Crystal  Case  Method  Remark  Result
H located at the Σ5 (001) twist grain boundary of fcc Ir  one solute per 0.74 nm² of boundary area  RPBE  the same calculation in r2SCAN missed its lab check  energy change on moving the solute from an interstitial site in bulk Ir to the most stable segregation site -0.63 eV
B at the coincidence interface of Ir(111) with Al-terminated α-Al2O3(0001)  one solute atom per 0.77 nm², matched at 3:1 surface cells, rotated by 30°, Al2O3 strained by -1.1% and -1.1%  GGA-PBEsol  not checked against measurements; an idealized interface, with no sites tried inside the Al2O3; the cell's two interfaces act on each other across the thin layer  energy change on moving the solute from an interstitial site in bulk Ir to the most stable segregation site -1.64 eV
H at the Ir/TaN coincidence phase boundary, (111) plane of Ir against the Ta-terminated (0001) plane of WC-type TaN  area per solute 1.02 nm², supercell with 16:13 surface cells, rotation angle 13.9°, in-plane strains in TaN of 2.7% and 2.7%  r²SCAN  not checked against measurements; an idealized interface, with no sites tried inside the TaN  energy change on moving the solute from an interstitial site in bulk Ir to the most stable segregation site -1.33 eV
B impurity at the coincidence-matched Ir(111)/Ta(110) (bcc) heterointerface  one impurity atom per 0.77 nm², near-coincidence match of 6:5 surface cells, in-plane rotation 19.5°, misfit accommodated by straining the tantalum 0.8% and -1.3%  GGA-PBEsol  not checked against measurements; an idealized interface, with no sites tried inside the Ta  energy change on moving the solute from an interstitial site in bulk Ir to the most stable segregation site -0.75 eV
H at the coincidence interface of Ir(111) with two sheets of graphene  one solute atom per 0.83 nm², matched at 13:16 surface cells, rotated by 13.9°, graphene strained by -0.5% and -0.5%  rev-vdW-DF2  not checked against measurements; an idealized interface, with no sites tried inside the graphene  energy change on moving the solute from an interstitial site in bulk Ir to the most stable segregation site -1.38 eV
hydrogen at the coincidence-lattice interface between the (111) face of Ir and the (001) face of TiN  area per solute 1.02 nm², supercell with 16:11 surface cells, rotation angle 4.3°, in-plane strains in TiN of 3.6% and 0.3%  RPBE  not checked against measurements; an idealized interface, with no sites tried inside the TiN  energy change on moving the solute from an interstitial site in bulk Ir to the most stable segregation site -0.72 eV
H at the coincidence interface of Ir(111) with O-terminated α-quartz SiO2(0001)  substituting for Ir 0.4 Å from the interface plane, one solute atom per 0.83 nm², matched at 13:4 surface cells, rotated by 13.9°, SiO2 strained by -0.4% and -0.4%  r²SCAN  not checked against measurements; an idealized interface, with no sites tried inside the SiO2; the partner has distorted; the solute relaxes over 1 Å off that site  E_seg vs. interstitial solute in bulk Ir (E_seg < 0: segregation favored) -1.17 eV
C at the coincidence interface of Ir(111) with Si-terminated 3C-SiC(111)  one solute atom per 0.77 nm², matched at 4:3 surface cells, rotated by 30°, SiC strained by 1.9% and 1.9%  RPBE  not checked against measurements; an idealized interface, with no sites tried inside the SiC  energy change on moving the solute from an interstitial site in bulk Ir to the most stable segregation site -0.75 eV
N segregant at the coincidence interface between Ir(111) and β-Si3N4(0001)  area per solute 1.60 nm², supercell with 25:3 surface cells, rotation angle 30°, in-plane strains in Si3N4 of 3.2% and 3.2%  r²SCAN  not checked against measurements; an idealized interface, with no sites tried inside the Si3N4  energy change on moving the solute from an interstitial site in bulk Ir to the most stable segregation site -2.42 eV
solute N at the coherent Ir(111)/Ru(0001) heterointerface  one impurity atom per 0.77 nm², near-coincidence match of 1:1 surface cells, in-plane rotation 0°, misfit accommodated by straining the ruthenium 0.5% and 0.5%  RPBE  not checked against measurements; an idealized interface, with no sites tried inside the Ru  energy change on moving the solute from an interstitial site in bulk Ir to the most stable segregation site -0.71 eV